Computed values

An ordered monolayer of the thiol C6H6S (R-SH → RS* + ½ H2, R = phenyl) on clean Cu(111) (packing density 5.21 molecules/nm², 2 per supercell) was studied in r2SCAN+rVV10 on rev-vdW-DF2 geometries (remark: not checked against measurements; without the metal adatoms that real thiolates bind), where its monolayer formation energy per molecule from the uncoated substrate and the vapor (negative values favorable) equals -1.39 eV. Within BEEF-vdW on rev-vdW-DF2 geometries, an ordered monolayer of the thiol C10H5F17S (R-SH → RS* + H*, R = 1H,1H,2H,2H-perfluorodecyl, H* on a surface anion) on clean (-111) surface of monoclinic HfO2 (packing density 2.29 molecules/nm², 1 per supercell) (remark: not checked against measurements) is found to have a monolayer formation energy per molecule from the uncoated substrate and the vapor (negative values favorable) of -1.82 eV. An ordered monolayer of the amine C12H27N (R-NH2 → RNH2*, R = dodecyl) on clean W(110) (packing density 3.54 molecules/nm², 1 per supercell) was studied in optB88-vdW on rev-vdW-DF2 geometries (remark: not checked against measurements), where its monolayer formation energy per molecule from the uncoated substrate and the vapor (negative values favorable) equals -2.55 eV. Within BEEF-vdW on rev-vdW-DF2 geometries, an ordered monolayer of the sulfonic acid C4H10O3S (R-SO3H → RSO3* + H*, R = butyl, H* on a surface anion) on bare monoclinic WO3(001) (3.69 molecules per nm², 2 per cell) (remark: not checked against measurements; protons moved, so the layer isn't quite the equation's product) is found to have a monolayer formation energy per molecule from the uncoated substrate and the vapor (negative values favorable) of -1.02 eV. Within optB88-vdW on rev-vdW-DF2 geometries, an ordered monolayer of the phosphonic acid C10H6F17O3P (R-PO(OH)2 → RPO3H* + ½ H2, R = 1H,1H,2H,2H-perfluorodecyl) on clean Au(111) (packing density 2.75 molecules/nm², 1 per supercell) (remark: not checked against measurements; without the herringbone reconstruction) is found to have a monolayer formation energy per molecule from the uncoated substrate and the vapor (negative values favorable) of -1.59 eV. Within optB88-vdW on rev-vdW-DF2 geometries, an ordered monolayer of the silanetriol C11H26O4Si (O-H* + R-Si(OH)3 → O-Si(OH)2R* + H2O, R = 11-hydroxyundecyl) on β-Si3N4(0001) with 6.0 OH and 6.0 NH per nm² (4 molecules per nm², 2 per cell) (remark: not checked against measurements; the silanes aren't cross-linked) is found to have a monolayer formation energy per molecule from the uncoated substrate and the vapor (negative values favorable) of -1.59 eV. Within r2SCAN+rVV10 on rev-vdW-DF2 geometries, an ordered monolayer of the carboxylic acid C9H18O2 (R-COOH → RCOO* + H*, R = octyl, H* on a surface anion) on bare anatase TiO2(101) (2.58 molecules per nm², 1 per cell) (remark: not checked against measurements) is found to have a monolayer formation energy per molecule from the uncoated substrate and the vapor (negative values favorable) of -2.03 eV. An ordered monolayer of the phosphonic acid C8H19O3P (R-PO(OH)2 → RPO3H* + H*, R = octyl, H* on a surface anion) on bare wurtzite ZnO(10-10) (packing density 2.98 molecules/nm², 1 per supercell) was studied in r2SCAN+rVV10 on rev-vdW-DF2 geometries (remark: not checked against measurements), where its monolayer formation energy per molecule from the uncoated substrate and the vapor (negative values favorable) equals -4.05 eV. An ordered monolayer of the thiol C12H10S (R-SH → RS* + ½ H2, R = biphenyl-4-yl) on clean Ru(0001) (packing density 4.54 molecules/nm², 2 per supercell) was studied in rev-vdW-DF2 (remark: not checked against measurements), where its monolayer formation energy per molecule from the uncoated substrate and the vapor (negative values favorable) equals -2.71 eV, its SAM formation energy per area vs the unfunctionalized surface and gas-phase precursor (favorable when negative) equals -12.3 eV/nm² and its surface work function prior to functionalisation equals 5.34 eV. An ordered monolayer of the alkyne C6H10 (R-C≡CH → RCC* + ½ H2, R = butyl) on clean Mo(110) (packing density 4.09 molecules/nm², 2 per supercell) was studied in rev-vdW-DF2 (remark: not checked against measurements), where its monolayer formation energy per molecule from the uncoated substrate and the vapor (negative values favorable) equals -3.63 eV, its SAM formation energy per area vs the unfunctionalized surface and gas-phase precursor (favorable when negative) equals -14.8 eV/nm² and its surface work function prior to functionalisation equals 4.84 eV. An ordered monolayer of the sulfonic acid C4H10O3S (R-SO3H → RSO3* + H*, R = butyl, H* on a surface anion) on pristine (111) face of Cu2O (packing density 4.84 molecules/nm², 3 per supercell) was studied in optB88-vdW on rev-vdW-DF2 geometries (remark: not checked against measurements; a non-stoichiometric surface may be more stable; not every molecule is bonded to the surface; protons moved, so the layer isn't quite the equation's product; includes a rearrangement of the surface), where its monolayer formation energy per molecule from the uncoated substrate and the vapor (negative values favorable) equals -2.11 eV. An ordered monolayer of the sulfonic acid C18H38O3S (R-SO3H → RSO3* + ½ H2, R = octadecyl) on bare Co(0001) (3.17 molecules per nm², 1 per cell) was studied in optB88-vdW on rev-vdW-DF2 geometries (remark: not checked against measurements), where its monolayer formation energy per molecule from the uncoated substrate and the vapor (negative values favorable) equals -3.42 eV.